gaseous iPrNH2, name: isopropylamine
functional: binary-encounter-Bethe (BEB) theory on Hartree-Fock orbitals with an ωB97M-V threshold
remark: not checked against measurements
total electron-impact ionization cross section at 10 eV: 0.0771 Å²
total electron-impact ionization cross section at 12 eV: 0.344 Å²
total electron-impact ionization cross section at 15 eV: 1.10 Å²
total electron-impact ionization cross section at 20 eV: 3.35 Å²
total electron-impact ionization cross section at 30 eV: 6.90 Å²
total electron-impact ionization cross section at 50 eV: 9.99 Å²

gaseous SiMe3(SMe), name: (methanethiolato)trimethylsilane
functional: binary-encounter-Bethe (BEB) theory on Hartree-Fock orbitals with an ωB97M-V threshold
remark: not checked against measurements
total electron-impact ionization cross section at 10 eV: 0.326 Å²
total electron-impact ionization cross section at 12 eV: 0.956 Å²
total electron-impact ionization cross section at 15 eV: 2.67 Å²
total electron-impact ionization cross section at 20 eV: 7.03 Å²
total electron-impact ionization cross section at 30 eV: 13.1 Å²
total electron-impact ionization cross section at 50 eV: 17.8 Å²

gaseous P(SiH3)3, name: tris(silyl)phosphine
functional: binary-encounter-Bethe (BEB) theory on Hartree-Fock orbitals with an ωB97M-V threshold
remark: not checked against measurements
total electron-impact ionization cross section at 10 eV: 0.132 Å²
total electron-impact ionization cross section at 12 eV: 0.805 Å²
total electron-impact ionization cross section at 15 eV: 2.99 Å²
total electron-impact ionization cross section at 20 eV: 7.26 Å²
total electron-impact ionization cross section at 30 eV: 12.9 Å²
total electron-impact ionization cross section at 50 eV: 16.3 Å²

gaseous CoCl2(PMe3), name: dichloro(trimethylphosphine)cobalt
functional: binary-encounter-Bethe (BEB) theory on Hartree-Fock orbitals with an ωB97M-V threshold
remark: not checked against measurements; its ionization threshold is unsure; Hartree-Fock's electronic state may differ from DFT's
total electron-impact ionization cross section at 10 eV: 0.0978 Å²
total electron-impact ionization cross section at 12 eV: 0.548 Å²
total electron-impact ionization cross section at 15 eV: 2.71 Å²
total electron-impact ionization cross section at 20 eV: 7.13 Å²
total electron-impact ionization cross section at 30 eV: 13.7 Å²
total electron-impact ionization cross section at 50 eV: 19.2 Å²

gaseous H2NCH2CH2NH2, name: ethylenediamine
functional: binary-encounter-Bethe (BEB) theory on Hartree-Fock orbitals with an ωB97M-V threshold
remark: not checked against measurements
total electron-impact ionization cross section at 10 eV: 0.116 Å²
total electron-impact ionization cross section at 12 eV: 0.500 Å²
total electron-impact ionization cross section at 15 eV: 1.34 Å²
total electron-impact ionization cross section at 20 eV: 3.35 Å²
total electron-impact ionization cross section at 30 eV: 6.66 Å²
total electron-impact ionization cross section at 50 eV: 9.62 Å²

gaseous FeCl(CO)2, name: dicarbonylchloroiron
functional: binary-encounter-Bethe (BEB) theory on Hartree-Fock orbitals with an ωB97M-V threshold
remark: not checked against measurements; Hartree-Fock's electronic state may differ from DFT's; a ground state's spin is unsure
total electron-impact ionization cross section at 10 eV: 0.144 Å²
total electron-impact ionization cross section at 12 eV: 0.400 Å²
total electron-impact ionization cross section at 15 eV: 1.45 Å²
total electron-impact ionization cross section at 20 eV: 3.27 Å²
total electron-impact ionization cross section at 30 eV: 6.60 Å²
total electron-impact ionization cross section at 50 eV: 9.74 Å²

gaseous Ga(tBu)3, name: tris(tert-butyl)gallium
functional: binary-encounter-Bethe (BEB) theory on Hartree-Fock orbitals with an ωB97M-V threshold
remark: not checked against measurements
total electron-impact ionization cross section at 10 eV: 0.805 Å²
total electron-impact ionization cross section at 12 eV: 1.58 Å²
total electron-impact ionization cross section at 15 eV: 4.35 Å²
total electron-impact ionization cross section at 20 eV: 12.0 Å²
total electron-impact ionization cross section at 30 eV: 23.6 Å²
total electron-impact ionization cross section at 50 eV: 33.3 Å²

gaseous Ga(OEt)2, name: diethoxogallium
functional: binary-encounter-Bethe (BEB) theory on Hartree-Fock orbitals with an ωB97M-V threshold
remark: not checked against measurements
total electron-impact ionization cross section at 10 eV: 0.181 Å²
total electron-impact ionization cross section at 12 eV: 0.436 Å²
total electron-impact ionization cross section at 15 eV: 1.62 Å²
total electron-impact ionization cross section at 20 eV: 4.84 Å²
total electron-impact ionization cross section at 30 eV: 10.0 Å²
total electron-impact ionization cross section at 50 eV: 14.8 Å²